formula; system; theory; remark; reaction energy (final less initial state) [eV]
GeO2/Ge(001) interface with a nearby oxygen vacancy; 5.1 Å into the amorphous GeO2 from interface 2, total charge 0, reaction: Ge-Ge + H2O → Ge-OH + H-Ge; RPBE; "one path at one site in one model; may include a change elsewhere in the stack; not checked against measurements"; -0.32
Si dangling bond back-bonded to three C atoms near the Al2O3/4H-SiC(0001) interface; 0.8 Å into the 4H-SiC from interface 1, the Si face, (0001), of 4H-SiC against Al2O3, total charge 0, reaction: Si• + HCl → Si-Cl + H; HISS; "one path at one site in one model; the start was held apart, and is no minimum; the path dips below its end; not checked against measurements"; -0.78
O vacancy near the SiO2/GaN interface, polar faces of GaN; 3.0 Å into the amorphous SiO2 from interface 1, the Ga face, (0001), of GaN against SiO2, total charge 0, reaction: among the atoms of Si-Si + a free H atom, a step that breaks Ga-O and forms Si-H; r²SCAN+rVV10; "one path at one site in one model; the start was held apart, and is no minimum; not checked against measurements"; -0.61
an O vacancy near the interface of amorphous Al2O3 on SnO(001); 2.7 Å into the SnO from interface 1, total charge +2, reaction: H in the O vacancy + H on a nearby anion → the vacancy + H2; r²SCAN+rVV10; "one path at one site in one model; not checked against measurements"; 1.06
regular near-interfacial C-C bond in SiO2-on-4H-SiC model 4 (polar basal planes); 1.1 Å into the 4H-SiC from interface 1, the Si face, (0001), of 4H-SiC against SiO2, total charge 0, reaction: C-C + H2S → C-SH + H-C; r²SCAN+rVV10; "one path at one site in one model; an end point may not be fully relaxed; the path dips below its end; not checked against measurements"; 1.48
oxygen vacancy near the a-SiO2/β-Ga2O3(-201) interface; 0.4 Å into the amorphous SiO2 from interface 1, total charge +2, reaction: H in the O vacancy + H on a nearby anion → the vacancy + H2; r2SCAN; "one path at one site in one model; an end point may not be fully relaxed; the reactants have a lower arrangement; the products have a lower arrangement; not checked against measurements"; -0.52
intact Si–O bond close to the interface of SiO2 on Si0.5Ge0.5(001) strained to the Si lattice; 0.6 Å into the Si0.5Ge0.5 from interface 1, total charge 0, reaction: Si-O + NH3 → Si-NH2 + H-O; r²SCAN+rVV10; "one path at one site in one model; the bonds that change differ from those named; not checked against measurements"; 1.51
Si• with Ge, O and Si back bonds near the interface of HfO2/SiO2 on Si0.5Ge0.5(001) coherently strained to Si; 0.7 Å into the Si0.5Ge0.5 from interface 1, the upper (001) face of Si0.5Ge0.5 against SiO2, total charge 0, reaction: Si• + NH3 → Si-NH2 + H; HSE06; "one path at one site in one model; the molecule starts bonded to another atom; the released atom ends up bonded, not free; not checked against measurements"; 1.40